{"formula": "CaMgGa3", "sg": "I-4m2", "xc": "r2SCAN meta-GGA", "dNN(Ga–Ga) [Å]": 2.46, "shortest Mg–Ga distance [Å]": 2.67, "shortest Ca–Ga distance [Å]": 3.25}
{"formula": "SrMg₉Au₂", "sg": "I4₁/amd", "xc": "r2SCAN meta-GGA", "strontium 4d density of states at the Fermi energy per eV per strontium atom": 1.20, "gold 5d density of states at the Fermi energy per eV per gold atom": 0.042}
{"formula": "Mg₂Pt₉Bi", "sg": "P4/mmm", "xc": "r2SCAN meta-GGA", "mean Bader atomic volume of magnesium [Å3]": 4.9, "mean Bader atomic volume of platinum [Å3]": 18.3, "mean Bader atomic volume of bismuth [Å3]": 16.4}
{"formula": "La2Ni3IrGa4", "sg": "P-4m2", "xc": "r2SCAN meta-GGA", "Ir 5d orbital occupancy per atom": 8.0, "iridium 5d band centre (filled states only, Fermi level at zero) [eV]": -2.85, "Ga 4s orbital occupancy per atom": 1.2, "gallium 4s band centre (filled states only, Fermi level at zero) [eV]": -6.69, "Ga 4p orbital occupancy per atom": 2.3, "gallium 4p band centre (filled states only, Fermi level at zero) [eV]": -2.94}